Simulation summary

PET-OMat-S+D3(BJ) (machine-learned potential) gives a (101̄0)-oriented surface of wurtzite cadmium telluride (film 15.9 angstroms in thickness) an E_surf of 0.33 J/m2.
SevenNet-l3i5 (machine-learned potential) gives a (1 0 0)-oriented surface of tetragonal FeLaSi [P4/nmm] (film 10.1 angstroms in thickness) an E_surf of 1.04 J/m2.
r2SCAN+D4 predicts that a (1 1 0)-oriented surface of cubic gallium antimonide (film 6.6 angstroms in thickness) has an E_surf of 0.69 J/m2.
PET-OMAD-S+D3(BJ) (machine-learned potential) gives the (11-20) surface of Cd2SSe [P3m1] (6.4 Å film) an E_surf of 0.58 J/m2.
PBEsol predicts that a (1 1 0)-oriented surface of NaCl-type magnesium telluride (film 4.2 angstroms in thickness) has an E_surf of 0.40 J/m2.
PBE gives a (112̄0)-oriented surface of trigonal AlC₂V [P3m1] (film 5.1 angstroms in thickness) an E_surf of 1.75 J/m2.
LDA gives a (1 0 0)-oriented surface of orthorhombic silver sulphide [Cmcm] (film 9.3 angstroms in thickness) (remark: doubtful: it includes the strain energy of another functional's geometry) an E_surf of 0.47 J/m2.
PBE+D3 predicts that the (11-20) surface of CdZnS2 [P3m1] (7.9 Å film) (remark: doubtful: it includes the strain energy of another functional's geometry) has an E_surf of 0.61 J/m2.
PBEsol predicts that the (110) surface of Heusler LiPd2Ga [Fm-3m] (10.5 Å film) has an E_surf of 1.24 J/m2.
PBEsol gives a (0 0 1)-oriented surface of orthorhombic IrNbSi [Pnma] (film 3.6 angstroms in thickness) an E_surf of 2.79 J/m2.
PBEsol gives a (1 1 0)-oriented surface of cubic lithium sulfide (film 4.0 angstroms in thickness) an E_surf of 0.53 J/m2.
vdW-DF-C09 gives a (0001)-oriented surface of hcp nickel [P6₃/mmc] (film 12.1 angstroms in thickness) (remark: doubtful: it includes the strain energy of another functional's geometry) an E_surf of 2.74 J/m2. In experiments on Ni (Fm-3m), the mean surface energy is 2.28 J/m² (crystal-vapor).
PBEsol gives a (112̄0)-oriented surface of hexagonal AgAsBa [P6₃/mmc] (film 6.8 angstroms in thickness) an E_surf of 0.85 J/m2.
PBEsol gives a (1 1 0)-oriented surface of NaCl-type scandium monosulfide (film 7.3 angstroms in thickness) an E_surf of 1.15 J/m2.
PET-OMat-S (machine-learned potential) gives a (101̄1)-oriented surface of AlB2-type niobium diboride [P6/mmm] (film 4.2 angstroms in thickness) an E_surf of 2.13 J/m2.
SevenNet-0 (machine-learned potential) gives a (112̄0)-oriented surface of trigonal ordered CdSe₀.₅Te₀.₅ [P3m1] (film 9.1 angstroms in thickness) an E_surf of 0.15 J/m2.